Calculated properties

According to r2SCAN+rVV10, the rhombohedral Bi2Se3(0001)/monoclinic TaON(100) interface has a work per unit area to separate the interface into two free surfaces of 0.282 J/m^2, a shortest distance across the interface of 2.84 Å and an interfacial dipole of -0.368 eV.

According to r2SCAN+rVV10, the cubic ThN(111)/trigonal La2O2S(0001) interface (remark: this method failed a lab check: work of separation) has a work per unit area to separate the interface into two free surfaces of 1.70 J/m^2.

According to r2SCAN+rVV10, Pca21 Bi2MoO6(110) on Fd-3m Ge(100), fit 2 has a work per unit area to separate the interface into two free surfaces of 0.733 J/m^2, a shortest distance across the interface of 1.88 Å and an interfacial dipole of -0.510 eV.

According to r2SCAN+rVV10, P63mc CdBr2(0001) [4H polytype] on I4/mmm Pr2O2Te(101) has a work per unit area to separate the interface into two free surfaces of 0.312 J/m^2, a shortest distance across the interface of 3.30 Å and an interfacial dipole of 0.709 eV.

At the r2SCAN+rVV10 level, the cubic Li(110)/rhombohedral NiS(02-21) interface shows a work per unit area to separate the interface into two free surfaces of 2.52 J/m^2, a shortest distance across the interface of 2.35 Å and a CPD of -2.01 eV.

According to r2SCAN+rVV10, the orthorhombic Ni2Si(100)/rhombohedral YOF(01-12) interface (remark: this method failed a lab check: work of separation) has a work per unit area to separate the interface into two free surfaces of 1.54 J/m^2.

According to r2SCAN+rVV10, the tetragonal In(001)/hexagonal Mg(10-10) interface, coincidence cell 2 has a work per unit area to separate the interface into two free surfaces of 1.24 J/m^2, a shortest distance across the interface of 2.84 Å and a CPD of 0.498 eV.

According to r2SCAN+rVV10, the rhombohedral GeTe(11-20)/tetragonal ZnGeP2(110) interface has a work per unit area to separate the interface into two free surfaces of 0.694 J/m^2, a shortest distance across the interface of 2.41 Å and an interfacial dipole of -0.253 eV.